Calculated properties

amorphous InGaZnO4, O atom (neighbours Ga at 1.91 Å (which has 4 O), In at 2.08 Å (5 O), Zn at 2.19 Å (4 O), In at 2.38 Å (3 O); 2.98 Å from the defect) at an O vacancy holding one H (charge -1; as H on metal; the missing O was bonded to 3 In and 1 Zn; nearest metals In at 2.1 Å, Zn at 2.3 Å, In at 2.5 Å, In at 2.8 Å and Ga at 3.0 Å) / r2SCAN meta-GGA (remark: not checked against measurements; a learned potential made the glass; it may ionize in a larger cell; metals trap two of the electrons, and in HSE06 such forms are almost never as stable as charge +1; includes a lasting rearrangement of the glass; without the cell's charged background, about 0.2 eV higher per unit of positive charge; with the core hole its sign may differ) / initial-state O 1s core-level shift (CLS) from the mean O binding energy in the defect-free film: 0.74 eV / O 1s binding energy shift in the initial-state approximation, relative to the same atom without the defect: 0.72 eV